Simulation summary

compound  symmetry  case  method  electron work function [eV]
Sc2Mg3Pb3  P63/mcm  (10-10) surface  r2SCAN  3.53
CsCl-type LuIr  -  (2 1 1) surface  r2SCAN  3.47
Sc7O3N4  R-3m  (01-18) surface  r2SCAN  2.42
LaCoGe  P213  (2 1 0) surface, no spin  r2SCAN  3.43
Mg2Cu  Fddd  (1 3 3) surface  r2SCAN  3.82
LaHg2Ga3  Cmcm  (0 2 1) surface  r2SCAN  3.53
MgTaAs2  P63/mmc  (10-13) surface  r2SCAN  4.24
CaInN  P4/nmm  (1 1 0) surface  r2SCAN  3.46
HfTi2  P6/mmm  (30-31) surface  r2SCAN  3.27
ScGe2 (scandium digermanide)  Cmcm  (1 3 0) surface  r2SCAN  4.18
Ca4Sb3  I-43d  (1 0 0) surface  r2SCAN  3.05
KSc2Ta2N5  R-3m  (0001) surface  r2SCAN+rVV10  2.70